Simulation summary

| compound | system | theory | remark | result |
|---|---|---|---|---|
| Ir_3 cluster on monolayer WS2 | lowest heaped or upright form | r²SCAN+rVV10 | - | shortest Ir-Ir distance within the cluster 2.42 Å; shortest distance to a surface S atom 2.19 Å; net Bader charge on the cluster 0.20 e; net Hirshfeld spin moment on the cluster 2.5 μB; adhesion energy against the free cluster frozen in this shape (positive if bound) 4.34 eV |
| 3-atom iridium nucleus on α-cristobalite SiO2(101) bearing 4.9 single (non-geminal) silanols per nm² | lowest heaped or upright form | r²SCAN+rVV10 | - | shortest Ir-Ir distance within the cluster 2.35 Å; shortest distance to a surface O atom 2.18 Å; net Bader charge on the cluster 0.02 e; net Hirshfeld spin moment on the cluster 3.0 μB; adhesion energy against the free cluster frozen in this shape (positive if bound) 2.34 eV |
| adsorbed iridium cluster of 6 atoms on clean RuO2(110) | lowest heaped or upright form | DFT-PBEsol | the slab's magnetism may be an artefact | shortest Ir-Ir distance within the cluster 2.36 Å; shortest distance to a surface O atom 1.93 Å; net Bader charge on the cluster 1.50 e; net Hirshfeld spin moment on the cluster 0.6 μB; adhesion energy against the free cluster frozen in this shape (positive if bound) 10.85 eV |
| iridium cluster containing 4 atoms, supported on tungsten(110) | lowest flat-lying form | r²SCAN+rVV10 | - | shortest Ir-Ir distance within the cluster 2.74 Å; shortest distance to a surface W atom 2.45 Å; net Bader charge on the cluster -3.18 e; net Hirshfeld spin moment on the cluster 0.0 μB; adhesion energy against the free cluster frozen in this shape (positive if bound) 24.63 eV |
| Ir_6 on Si(111):CH3, one CH3 per outermost Si atom | lowest flat-lying form | r²SCAN+rVV10 | may include a change of the surface itself; the flat form isn't level | shortest Ir-Ir distance within the cluster 2.30 Å; shortest distance to a surface H atom 2.39 Å; net Bader charge on the cluster -0.01 e; net Hirshfeld spin moment on the cluster 0.2 μB; adhesion energy against the free cluster frozen in this shape (positive if bound) 1.14 eV |
| a 2-atom Ir cluster on a free monolayer of MoS2, with one top S in 16 missing | lowest heaped or upright form | r²SCAN+rVV10 | - | shortest Ir-Ir distance within the cluster 2.30 Å; shortest distance to a surface S atom 2.29 Å; net Bader charge on the cluster 0.15 e; net Hirshfeld spin moment on the cluster 3.0 μB; adhesion energy against the free cluster frozen in this shape (positive if bound) 3.07 eV |
| iridium cluster containing 3 atoms, supported on rhodium(111) | lowest flat-lying form | DFT-PBEsol | - | shortest Ir-Ir distance within the cluster 2.41 Å; shortest distance to a surface Rh atom 2.43 Å; net Bader charge on the cluster -0.28 e; net Hirshfeld spin moment on the cluster 0.0 μB; adhesion energy against the free cluster frozen in this shape (positive if bound) 11.19 eV |
| a 4-atom Ir cluster on bare α-Al2O3(0001) | lowest heaped or upright form | r²SCAN+rVV10 | - | shortest Ir-Ir distance within the cluster 2.34 Å; shortest distance to a surface O atom 2.09 Å; net Bader charge on the cluster -0.41 e; net Hirshfeld spin moment on the cluster 2.0 μB; adhesion energy against the free cluster frozen in this shape (positive if bound) 5.80 eV |
| a 3-atom Ir cluster on Co(0001) | lowest flat-lying form | RPBE | - | shortest Ir-Ir distance within the cluster 2.54 Å; shortest distance to a surface Co atom 2.36 Å; net Bader charge on the cluster -1.11 e; net Hirshfeld spin moment on the cluster 3.0 μB; adhesion energy against the free cluster frozen in this shape (positive if bound) 9.56 eV |
| iridium cluster (n = 6) on a bare WC(0001) substrate with an tungsten-terminated surface | lowest heaped or upright form | r²SCAN+rVV10 | - | shortest Ir-Ir distance within the cluster 2.47 Å; shortest distance to a surface W atom 2.51 Å; net Bader charge on the cluster -3.28 e; net Hirshfeld spin moment on the cluster 0.0 μB; adhesion energy against the free cluster frozen in this shape (positive if bound) 24.18 eV |
| adsorbed iridium cluster of 2 atoms on clean TaC(100) | lowest flat-lying form | r²SCAN+rVV10 | - | shortest Ir-Ir distance within the cluster 2.59 Å; shortest distance to a surface C atom 1.89 Å; net Bader charge on the cluster -1.11 e; net Hirshfeld spin moment on the cluster 0.0 μB; adhesion energy against the free cluster frozen in this shape (positive if bound) 9.24 eV |
| iridium cluster containing 4 atoms, supported on ruthenium(0001) | lowest flat-lying form | r²SCAN+rVV10 | - | shortest Ir-Ir distance within the cluster 2.54 Å; shortest distance to a surface Ru atom 2.39 Å; net Bader charge on the cluster -0.98 e; net Hirshfeld spin moment on the cluster 0.0 μB; adhesion energy against the free cluster frozen in this shape (positive if bound) 15.73 eV |